Calculated properties

MgRuAs [P-62m] was studied in DFT-r2SCAN, where its states at the Fermi level per eV per atom of its element (Ru 4d) equals 0.57, its states at the Fermi level per eV per atom of its element (As 4s) equals 0.008 and its states at the Fermi level per eV per atom of its element (As 4p) equals 0.29.
Within DFT-r2SCAN, LaMg2Al [F-43m] is found to have a states at the Fermi level per eV per atom of its element (La 5d) of 0.48, a states at the Fermi level per eV per atom of its element (La 4f) of 0.11 and a states at the Fermi level per eV per atom of its element (Al 3p) of 0.13.